Computed values

FeCo$_{2}$Ni$_{2}$ (R3m), +0.75% biaxial strain parallel to (0001) | GGA-PBEsol | perpendicular strain ε$_{⊥}$ along the (0001) normal -0.381 %
ordered Rb$_{0.5}$K$_{0.5}$C (Pmm2) | HSE | V/N 26.8 Å³/atom
Hf2CoNiSi2Ge2 (P1), P1 order with 50% unlike pairs | GGA-PBEsol | DOS within ~0.4 eV of E$_{F}$ 0.382 states/eV per atom | energy per atom referenced to the Pm-ordered phase with 75% unlike pairs 1.160 meV/atom
RbScI4O12 (C2) | HSE | calculated VBM–CBM gap 4.98 eV
Sc$_{2}$TiNbGe$_{2}$ (P$\bar{4}$m2) | OFR2 | DOS within ~0.2 eV of E$_{F}$ 0.772 states/eV per atom
MgK2SiTeSe3 (Cm) | r2SCANh | calculated direct band gap 3.221 eV | optical transition energy (median) 6.498 eV
CmCl$_{3}$ (P6$_{3}$/m), strained +3.6% in shear between [11$\bar{2}$0] and [1$\bar{1}$00] | GGA-PBEsol | lowest optical-branch frequency at the BZ center (negative for an imaginary mode) 65.05 cm^-1
Cr$_{8}$Co (I4/mmm), ε = +2.4% along [100], all other strain components zero | r²SCAN (remark: doubtful) | net spin moment 0.38 μB per atom